homogeneous gas reaction in which RuCl2(CO)2 oxidatively adds Si2H6 to afford Ru(SiH3)2Cl2(CO)2 / transition-state theory with Eckart tunneling on ωB97M-V//ωB97X-D3(BJ) (remark: this method missed its lab check on rates; needs a change of spin, so may be far slower; may be far slower at low pressure; a path in another spin may be far faster) / log10 of the reactive fraction of collisions (spin-triplet route, 100 °C, infinite-pressure limit): -11.8 / log10 of the reactive fraction of collisions (spin-triplet route, 200 °C, infinite-pressure limit): -10.3 / log10 of the reactive fraction of collisions (spin-triplet route, 300 °C, infinite-pressure limit): -9.3 / log10 of the reactive fraction of collisions (spin-triplet route, 400 °C, infinite-pressure limit): -8.6